compound & symmetry & method & result \\
\hline
Ce2Cl5F2 & Cmmm, no. 65 & r²SCAN+U & number of electrons in occupied 2p states per F atom 5.4; normalized first moment of the occupied F 2p projected density of states about the VBM -4.80 eV \\
YScCo2Al & Imm2, no. 44 & DFT (r2SCAN) & magnitude of CQ(Al) 10.8 MHz; max. NQR freq. (Al) 2.99 MHz \\
BaPa2O6 & P-3m1 & DFT (r2SCAN) & E above hull 0.0 meV per atom; cohesion energy 7.33 eV/atom; density 8.64 g/cm^3; E_form (SOC) -3.810 eV/atom \\
BaSr3Zn & Pm-3m, no. 221 & DFT (r2SCAN) & interband imaginary permittivity ε″ at 3 eV 3.5; interband imaginary permittivity ε″ at 5 eV 1.8 \\